Simulation summary

Formula; Space group; System; Method; Remark; Result
YbOCl; R-3m; -; B3LYP; 4f levels left out; calculated smallest direct gap 6.950 eV
VBr2I; Ama2; parallel magnetic moments; LDA; -; largest spin moment on one atom 1.614 μB
Ni3Au8; C2/m; -; LDA; doubtful: it includes the strain energy of another functional's geometry; formation energy 0.13 eV per atom
NbPd2; Immm; +2% [100] uniaxial strain; HSE; -; "density of states within about 0.2 eV of the Fermi level 0.475 states/eV per atom; mean Fermi velocity 6.507 10⁵ m/s; energy relative to the unstrained cell 2.112 meV/atom; uniaxial stress, positive in tension 2.432 GPa"